r²SCAN predicts that K2CaSi2O5(CO3) (P6322) has an energy separation between the two highest valence bands of 0.00 eV.

r2SCAN+rVV10 predicts that AgNaS$_{5}$ (P2/c, no. 13) has an energy separation between the two highest valence bands of 0.01 eV.

r²SCAN predicts that La$_{4}$NS$_{3}$Cl$_{3}$ (P6$_{3}$mc, no. 186) has an energy separation between the two highest valence bands of 0.04 eV.

r2SCAN+rVV10 predicts that RbK3Au2Sb2 (Pm) has an energy separation between the two highest valence bands of 0.51 eV.

r2SCAN+rVV10 predicts that Ga$_{2}$GeTe (I-42d, no. 122) has an energy separation between the two highest valence bands of 0.00 eV.

r2SCAN+rVV10 gives In$_{2}$Ba$_{3}$P$_{4}$ (Pnnm, no. 58) an energy separation between the two highest valence bands of 0.06 eV.

r2SCAN+rVV10 predicts that Sn2SeCl2 (R-3m) has an energy separation between the two highest valence bands of 1.46 eV.

r²SCAN predicts that V$_{2}$SnPbO$_{8}$ (C2/m, no. 12) has an energy separation between the two highest valence bands of 0.27 eV.

r²SCAN predicts that Zn$_{3}$P$_{2}$S$_{8}$ (P-3m1, no. 164) has an energy separation between the two highest valence bands of 0.15 eV.

r²SCAN gives Ba2MgF6 (P21/c) an energy separation between the two highest valence bands of 0.00 eV.

r²SCAN gives GaAg$_{2}$CsF$_{6}$ (R-3, no. 148) an energy separation between the two highest valence bands of 0.00 eV.

r²SCAN gives Ca$_{4}$Si$_{3}$O$_{11}$H$_{2}$ (Ama2, no. 40) an energy separation between the two highest valence bands of 0.00 eV.

r²SCAN gives PtCuBiS$_{3}$ (P2$_{1}$2$_{1}$2$_{1}$, no. 19) an energy separation between the two highest valence bands of 0.02 eV.

r²SCAN gives Hf$_{2}$LiNa$_{3}$O$_{6}$ (C2/m, no. 12) an energy separation between the two highest valence bands of 0.00 eV.

r2SCAN+rVV10 predicts that C$_{20}$H$_{13}$ClS (P-1, no. 2) has an energy separation between the two highest valence bands of 0.00 eV.

r²SCAN predicts that Lu15ScO24 (C2) has an energy separation between the two highest valence bands of 0.00 eV.